According to r²SCAN with HSE06 band edges, interstitial Fe (Fe_i) in TiZrPb2O6 in R3m (remark: a lower state may be missing; less sure for a partly filled d or f shell; an unsure finite-size correction; the host's gap is unsure) has a (5+/4+) CTL above the VBM of 0.45 eV and a (5+/4+) CTL below the CBM of 3.43 eV.

At the harmonic transition-state theory on r²SCAN+rVV10//rev-vdW-DF2 level, the reaction CO* → C* + O* on Ni/Si-terminated NiSi(111) precovered with 8.6 CO per nm² (1.16 nm² cell) (remark: the same calculation in rev-vdW-DF2 missed its lab check on clean surfaces' barriers; the barrier may be far too high, as the path may not begin at the reactant's lowest pose; the surface itself rearranges; the layer rearranges into a higher form than its reference, and a lower one may exist) shows a common logarithm of the reaction probability per surface collision from the gas phase at 300 °C, layer blocking not included of -12.4.

According to HSE06, one Cl atom replacing one O atom in amorphous In-Zn oxide (In:Zn atomic ratio 2:1) (averaged over sites) (remark: a learned potential made the glass; not checked against measurements; only 4 of 8 sites gave a value; a lower hop is often missed; one hop doesn't show how mobile it is; the sites that gave a value needn't be typical) has a lowest energy barrier for one Cl jump between sites at charge state +1 of 1.58 eV.

At the r²SCAN+rVV10//rev-vdW-DF2 level, Al(CH3)2Cl(ads) on (Al,Sc)-terminated Al3Sc(111) with N(CH3)2(ads) already present at 4.3 nm⁻² (lateral cell area: 1.16 nm²) (remark: the same calculation in rev-vdW-DF2 missed its lab check on clean surfaces; the surface itself rearranges; the layer rearranges into a higher form than its reference, and a lower one may exist; an adsorbed state may be short-lived) shows an adsorption energy ΔE_ads (exothermic negative) of -1.40 eV and an E_ads − E_ads(clean surface), positive if weaker of 0.10 eV.